crystal  space group  method  N(E) within ~0.4 eV of E_F [states/eV per atom]  mixing enthalpy with respect to P4/nmm SrInN and P4/nmm SrAuN [meV atom⁻¹]
Sr2InAuN2  P4mm, no. 99  DFT-PBEsol  0.698  -59.14